DFT results

Task: estimate the harmonic transition-state theory on rev-vdW-DF2 result for the surface step Ir(COD)* → Ir(cyclo[CCH<sub>2</sub>CH<sub>2</sub>CHCHCH<sub>2</sub>CH<sub>2</sub>CH])* + H* on Ir(100) (cod: 1,5-cyclooctadiene) (remark: this method missed its lab check on barriers).
Answer: log10(k<sub>f</sub>/s⁻¹) at 200 °C 8.3, log10(k<sub>f</sub>/s⁻¹) at 300 °C 9.1, log10(k<sub>f</sub>/s⁻¹) at 400 °C 9.6 and log10 k<sub>b</sub> (s⁻¹ per site, unit coverages) at 300 °C 6.1

Q: What does harmonic transition-state theory on r2SCAN+rVV10//rev-vdW-DF2 give for the reaction Al(Me-amd)I2* → Al(Me-amd)I* + I* on Al/Cu-terminated θ-CuAl2(101) (Me-amd: N,N'-dimethylacetamidinate) (remark: the same calculation in rev-vdW-DF2 missed its lab check on barriers; the saddle has no imaginary mode on a rigid slab)?
A: The log10(k<sub>f</sub>/s⁻¹) at 200 °C is 12.7, the log10(k<sub>f</sub>/s⁻¹) at 300 °C is 12.7, the log10(k<sub>f</sub>/s⁻¹) at 400 °C is 12.7, the log10 k<sub>b</sub> (s⁻¹ per site, unit coverages) at 300 °C is 9.4 and the log10 γ at 300 °C, γ = reaction probability per gas-surface collision is 0.0.